Simulation summary

[PET-OMat-S (machine-learned potential)] Sc2Ni11AuIn2 (space group I4/mmm, #139): cell volume per atom = 13.3 Å³ per atom
[MEAM (force field)] MnCo7 (space group P-6m2, #187): cell volume per atom = 11.1 Å³ per atom
[DFT (PBEsol)] CrBi4Te7 (space group C2/m, #12), biaxial ε∥ = +1.6%, (010) plane: cell volume per atom = 32.5 Å³ per atom
[DFT-LDA] Co5Al (space group P-62m, #189), biaxial ε∥ = +2%, (0001) plane: cell volume per atom = 10.7 Å³ per atom